DFT results

formula & symmetry & system & method & remark & CBM effective mass [m_0] & experimental value \\
\hline
Sc2Ga3AlN6 & P2/m & - & PBE & - & 0.24 & - \\
ordered PbHf$_{0.5}$Ti$_{0.5}$O$_3$ & R3m, No. 160 & - & PBE & - & 1.38 & - \\
InB7N8 & Amm2 & - & rev-vdW-DF2 & - & 0.61 & - \\
ordered Sn$_{1.5}$Si$_{1.5}$N$_4$ & R3, No. 146 & - & PBEsol & - & 0.23 & - \\
ordered MgS$_{0.2}$Se$_{0.8}$ & R3m, No. 160 & - & LDA & - & 0.18 & - \\
ordered CuIn$_{0.5}$Al$_{0.5}$O$_2$ & P2/m, No. 10 & - & PBEsol & - & 0.56 & - \\
zirconium titanium oxide (ZrTi$_2$O$_6$) & C2, No. 5 & under biaxial strain of -0.75% in the (100) plane & PBEsol & - & 1.29 & - \\
WSe2 & - & sheet & r2SCAN+rVV10 & - & 0.32 & - \\
Zn2YNbO6 & Cc & - & r2SCAN & doubtful & 3.57 & - \\
Ge$_3$N$_4$ & P31c, No. 159 & [0001] axis strained uniaxially by +2% & PBE & - & 0.23 & - \\
8H-ZnS & - & - & PBEsol & - & 0.17 & ZnS (hexagonal (C6v)): electron mass = 0.28 m_e (single crystal) \\
ordered Ga$_{0.5}$Al$_{0.5}$P & Pmc2$_1$, No. 26 & shear strain of +2.25% between the [010] and [001] directions & GLLB-SC & - & 0.32 & - \\
ordered Cd$_{0.25}$Zn$_{0.75}$S$_{0.5}$Te$_{0.5}$ & Cmm2, No. 35 & [001] axis strained uniaxially by +1.5% & r2SCAN & - & 0.14 & - \\
GeSi5N8 & Pm & -2% biaxial strain in the (001) plane & PBEsol & - & 0.79 & - \\
Sc$_2$Ge$_2$Te$_5$ & P$\bar{3}$m1, No. 164 & under biaxial strain of +2% in the (0001) plane & LDA & doubtful & 0.71 & - \\
ordered PbZr$_{0.5}$Hf$_{0.5}$O$_3$ & P4mm, No. 99 & - & r2SCAN & - & 0.33 & - \\